First-principles data

1. Si3C2Ge (space group #36), external pressure of 8 GPa: GFN1-xTB (tight binding) mean density of states in a window of roughly ±0.4 eV centred on E_F 0.200 states/eV per atom
2. Pb2SnNb3O9 (space group P-3m1), +1.6% biaxial strain in the (0001) plane: r²SCAN+SOC mean density of states in a window of roughly ±0.4 eV centred on E_F 0.384 states/eV per atom
3. EuPb3 (space group #123), +3.6% shear deformation between [110] and [001]: r2SCAN mean density of states in a window of roughly ±0.4 eV centred on E_F 0.785 states/eV per atom, largest local spin magnetic moment μ_spin 6.532 Bohr magnetons, strain energy 2.917 meV per atom, shear stress τ 0.892 GPa
4. AgAu6Mg5 (space group #156): PBEsol mean density of states in a window of roughly ±0.4 eV centred on E_F 0.318 states/eV per atom
5. spinel NiIn2S4: r2SCAN mean density of states in a window of roughly ±0.4 eV centred on E_F 0.397 states/eV per atom, spin polarisation near the Fermi level -76.33 %, largest local spin magnetic moment μ_spin 1.235 Bohr magnetons
6. Ag5CuSn2 (space group Pm), +2% uniaxial strain along [010]: PBEsol mean density of states in a window of roughly ±0.4 eV centred on E_F 0.271 states/eV per atom, uniaxial stress σ (positive in tension) 1.562 GPa
7. LiNbSe3 (space group C2/c): MS2 mean density of states in a window of roughly ±0.4 eV centred on E_F 0.219 states/eV per atom
8. Nb3WO8 (space group #71): MS2 mean density of states in a window of roughly ±0.4 eV centred on E_F 0.441 states/eV per atom
9. HfTi3Ge2Si6 (space group P2), +1.5% biaxial strain in the (001) plane, other dimensions held: PBE mean density of states in a window of roughly ±0.4 eV centred on E_F 0.373 states/eV per atom, strain energy 5.806 meV per atom, average of the two in-plane principal stresses (tension taken as positive) 4.231 GPa
10. WReSe4 (space group P21/m), at 6 GPa: MS2 mean density of states in a window of roughly ±0.4 eV centred on E_F 0.297 states/eV per atom
11. K3NaCu4Mo4N8 (space group I-4m2), at 6 GPa: LDA mean density of states in a window of roughly ±0.4 eV centred on E_F 0.530 states/eV per atom
12. Ge5C7 (space group #156), -2% (0001) biaxial strain: rVV10 mean density of states in a window of roughly ±0.4 eV centred on E_F 0.146 states/eV per atom, average of the two in-plane principal stresses (tension taken as positive) -8.130 GPa